Computed values

| crystal | space group | functional | result |
|---|---|---|---|
| Ti$_4$Al | I4/m, no. 87 | r2SCAN meta-GGA | E$_{form}$ -0.19 eV per atom |
| BaPt$_2$Ga$_2$ | I4/mmm, no. 139 | SevenNet-0 (machine-learned potential) | volume 21.6 Å³/atom |
| Zn$_8$S$_5$Te$_3$ | P3m1, no. 156 | r2SCAN+D3(BJ) | computed band gap 0.72 eV |
| tetragonal Ag$_2$CdI$_4$ | I$\bar{4}$2m, no. 121 | OFR2 | volume 36.2 Å³/atom |